- monoclinic AuPd5 (C2/m), neutral point defect Au_Pd (site 3 of 3), 36-atom host supercell: r2SCAN DOS near EF (about ±0.4 eV) 1.452 states/eV per atom
- Ti4C3Sb (P63/mmc), P substituting for C (site 1 of 2), 5.56% P: MVS DOS near EF (about ±0.4 eV) 0.426 states/eV per atom